Computed values

| Crystal | Space group | System | Theory | Remark | Energy of formation [eV] |
|---|---|---|---|---|---|
| Y3Zn2Ga intermetallic | P4/mmm, tetragonal | neutral O in an interstitial position (O_i), 24-atom cell, from the pure elements | r2SCAN | - | -4.7 |
| cesium magnesium cadmium phosphide Cs2MgCdP2 | P-4m2, tetragonal | neutral vacant P site (Va_P), 24-atom cell, from the pure elements | SCAN+rVV10 | doubtful: it includes the strain energy of another functional's geometry | 2.9 |
| potassium tantalum bismuth oxide K4Ta3BiO12 | Im-3m, cubic | neutral vacant Ta site (Va_Ta), 40-atom cell, from the pure elements | HSE06 | doubtful: it includes the strain energy of another functional's geometry | 21.3 |
| Ca3Ir4Ge4 | I-43m | neutral B interstitial, 33-atom cell, from the pure elements | SG4 | doubtful: it includes the strain energy of another functional's geometry | 0.8 |
| barium strontium telluride BaSrTe2 | R3m, rhombohedral | neutral Ba-on-Sr antisite (Ba_Sr), 28-atom cell, from the pure elements | r2SCAN | - | -0.1 |
| SnGe | Cm | neutral Li interstitial, 36-atom cell, Sn-rich | MACE-MPA-0 (machine-learned potential) | - | -0.3 |
| Y3TaPd12 intermetallic | P4/mmm, tetragonal | neutral Y-on-Pd antisite (Y_Pd) (site 4 of 5), 32-atom cell, from the pure elements | rMS-RPBEl | doubtful: it includes the strain energy of another functional's geometry | 1.3 |
| TiTa3Nb2C3 | P3m1 | neutral Ti vacancy, 36-atom cell, from the pure elements | r2SCAN+D3(BJ)-ATM | - | 5.5 |